When CaBi$_{2}$SnO$_{6}$ [R$\bar{3}$] (+0.75% isotropic strain within the (0001) plane) is calculated with PBE, the V/N is 15.8 Å3/atom.